Calculated properties

When SiHCl2 adsorbed on Ni/Si-terminated NiSi(111) precovered with 1.3 iPr-amd per nm² (1.54 nm² cell, iPr-amd: N,N'-diisopropylacetamidinate) is calculated with rev-vdW-DF2, the shortest bond from adsorbate Si to surface Si is 2.36 Å, the Cl-Si bond length within the adsorbate is 2.10 Å and the Si-H bond length within the adsorbate is 1.49 Å.